gas-phase reaction MoOCl4 + C6H5OH → Mo(OC6H5)(OH)Cl4, second reactant: a molecular model of a phenolic hydroxyl; surface modeled: an oxidised carbon mask, or a resist
functional: ωB97X-D3(BJ)
ZPE contribution to the enthalpy of reaction: 1.9 kJ/mol

the gas-phase oxidative addition Ru(CO)3 + CH3CH2I → Ru(C2H5)I(CO)3
functional: ωB97X-D3(BJ)
ZPE contribution to the enthalpy of reaction: 4.5 kJ/mol

homogeneous gas reaction MoO2Cl2 + N2H4 → MoO(NH2NH)(OH)Cl2 (addition route)
functional: ωB97X-D3(BJ)
ZPE contribution to the enthalpy of reaction: 6.5 kJ/mol